Q: What does HSE06 give for Cd2HgZnTe4 (space group Cm)?
A: The average volume per atom is 33.7 Å³ per atom.

Q: What does PBEsol give for CsBiTe2 (space group R3m)?
A: The elastic tensor component C33 is 48.64 GPa, the elastic tensor component C44 is 16.89 GPa, the ν_H is 0.281, the isotropic aggregate V_P is 2.689 km/s, the S-wave velocity of the polycrystalline material is 1.483 km/s and the Debye temperature from elastic wave velocities is 144.3 K.

Task: estimate the PET-OMat-S (machine-learned potential) result for La3CuHfSe7 (space group P63).
Answer: K_0 47 GPa

Q: What does PBEsol give for Mg2ZrSnO6 (space group R3)?
A: The static ε_r is 14.7.

Q: What does PET-OMat-S (machine-learned potential) give for Pb3P4 (space group P-43m)?
A: The isotropic shear modulus μ (Hill approximation) is 19.41 GPa, the VRH Young's modulus is 48.08 GPa, the elastic tensor component C11 is 54.35 GPa, the elastic tensor component C12 is 18.81 GPa, the elastic tensor component C44 is 20.59 GPa and the ν_H is 0.239.

Task: estimate the LDA result for La3Ir7Pd2 (space group R-3m).
Answer: density of states N(E) averaged over approximately E_F ± 0.4 eV 0.850 states/eV per atom

Q: What does HSE06+D3(BJ) give for NiNb2S4Se2 (space group C2/m)?
A: The density of states N(E) averaged over approximately E_F ± 0.2 eV is 0.140 states/eV per atom.

Task: estimate the r2SCAN result for In4AlAsSb4 (space group R3m).
Answer: average volume per atom 32.7 Å³ per atom